Simulation summary

[r2SCAN] Ti2MoMn3 [P4/mmm], (110) surface, 6.2 Å film (remark: doubtful): work function = 4.5 eV
[r2SCAN+SOC] Y2CuZnAs2O2 [P-4m2], Ga substituting for Zn, 1 in 4 (remark: doubtful: it includes the strain energy of another functional's geometry): substitution energy = -0.1 eV
[HSE06] V7Co [I4/mmm]: calculated band gap = 0.0 eV
[PBEsol] hexagonal SrPt₂Si [No. 180]: bulk modulus = 124 GPa
[HISS] rhombohedral HfNb₃WC₅ [No. 160], substitutional titanium on the hafnium site (Ti_Hf), on 1 of 4 sublattice sites (remark: doubtful: the cells may differ in a second way, such as a distortion that only some of them made, so their differences needn't come from the stated change): density of states within about 0.4 eV of the Fermi level = 0.246 states/eV per atom
[r2SCAN] ZrS₂Br₂, substitutional chlorine on the bromine site (Cl_Br) in a sheet, 6.25% Cl substitution (remark: doubtful: the result may have an error that comes from the set-up or the analysis): ionization energy = 6.4 eV
[SG4] RuIr3 [P63/mmc], (10-11) surface, 9.6 Å film (remark: doubtful: it includes the strain energy of another functional's geometry): surface energy = 3.3 J/m²
[r2SCAN] CaTi2Ga4 [I4/mmm], neutral Ga interstitial, 28-atom cell, from the pure elements: formation energy = 2.5 eV
[BLYP] YScCu [P4/nmm], neutral Cu-on-Sc antisite, 24-atom cell, from the pure elements (remark: doubtful: it includes the strain energy of another functional's geometry): formation energy = 0.3 eV
[rMS-RPBEl] Fr2Te3 [Cmc21], (110) surface, 20.8 Å film: ionization energy = 3.9 eV
[HSE06] monoclinic RbGeFBr₂ [No. 11]: lattice constant a = 5.695 Å, lattice constant b = 8.165 Å, lattice constant c = 8.205 Å
[v2-sregTM] orthorhombic UPO₄Cl [No. 63] (remark: doubtful): density of states within about 0.4 eV of the Fermi level = 0.405 states/eV per atom, spin polarisation near the Fermi level = 99.74 %
[HSE06] haradaite (SrVSi₂O₇), substitutional nitrogen on the oxygen site (N_O) (site 4 of 4), on 1 of 28 sublattice sites: calculated gap between filled and empty levels = 3.178 eV, net spin moment of the cell = 3 μB, largest spin moment on one atom = 0.777 μB
[MS-PBEl] orthorhombic Y₂FePt₃Si₄ [No. 21], substitutional indium on the silicon site (In_Si) (site 1 of 3), on 1 of 12 sublattice sites (remark: doubtful: it includes the strain energy of another functional's geometry): substitution energy = 1.1 eV
[EV93] A-type gadolinium sesquioxide: magnetic moment = 2.8 μB per atom
[r2SCAN] orthorhombic FeAl₂ [No. 70]: lattice constant a = 4.593 Å, lattice constant b = 7.693 Å, lattice constant c = 8.516 Å
[HSE06] orthorhombic ScNbB₃ [No. 63]: density of states within about 0.2 eV of the Fermi level = 0.239 states/eV per atom
[HSE06] rhombohedral Tl₃TaS₃Se [No. 160], substitutional mercury on the thallium site (Hg_Tl), on 1 of 12 sublattice sites (remark: doubtful: the result may have an error that comes from the set-up or the analysis): mean distance from the doped site to its 5 nearest neighbours = 3.184 Å
[MACE-MPA-0 (machine-learned potential)] triclinic GaAl₄BP₆ [No. 1], substitutional lead on the aluminum site (Pb_Al) (site 2 of 4), on 1 of 8 sublattice sites: substitution energy = 2.0 eV
[PBEsol] tetragonal BeCd₃Te₄ (100) surface [No. 121], slab thickness = 12.5 Å: ionization energy = 5.5 eV
[vdW-DF2] hexagonal Nb₄AlC₃ [No. 194]: density of states within about 0.4 eV of the Fermi level = 0.332 states/eV per atom
[r2SCAN] orthorhombic SrAl₂S₂Se₂ [No. 66]: formation energy = -1.6 eV per atom
[mBEEF] tetragonal SrCuO₂, substitutional antimony on the copper site (Sb_Cu), 12.5% Sb substitution: density of states within about 0.4 eV of the Fermi level = 0.171 states/eV per atom
[PBEsol] tetragonal Cs₂AgCuBr₆ (100) surface [No. 139], slab thickness = 14.8 Å: work function = 6.0 eV
[rVV10] 2H-tungsten(IV) telluride [No. 194], substitutional gold on the tungsten site (Au_W), on 1 of 8 sublattice sites (remark: doubtful: the moment doesn't fit the electron count, so bands are partly filled on this k-mesh): net spin moment of the cell = 0.777 μB, largest spin moment on one atom = 0.452 μB
[LDA] orthorhombic MgZnSn [No. 36], substitutional lithium on the zinc site (Li_Zn), on 1 of 8 sublattice sites: density of states within about 0.4 eV of the Fermi level = 0.269 states/eV per atom
[PBEsol] cubic MgAuIn (110) surface [No. 216], slab thickness = 9.1 Å: calculated band gap = 0.0 eV
[r2SCAN] Sc2TaNbO8 [P2]: lattice constant a = 4.822 Å, lattice constant b = 5.699 Å, lattice constant c = 5.114 Å
[HISS] TiGa6AlAs8 [P1], far pair: calculated gap between filled and empty levels = 0.502 eV
[HSE06] orthorhombic In₄Ga₄As₃Sb₅ [No. 25], neutral missing antimony atom (V_Sb) (site 5 of 5), 32 atoms/cell: calculated gap between filled and empty levels = 0.000 eV
[r2SCAN+SOC] hexagonal TaSn₂ (0001) surface [No. 181], slab thickness = 12.3 Å: surface energy = 1.3 J/m²
[r2SCAN] rhombohedral TiTa₄NbGe₃ [No. 146] (remark: doubtful: the cell is unstable against strain in DFT): elastic constant C11 = 170.0 GPa, elastic constant C12 = 141.5 GPa, elastic constant C13 = 142.3 GPa, elastic constant C33 = 260.5 GPa, elastic constant C44 = 68.63 GPa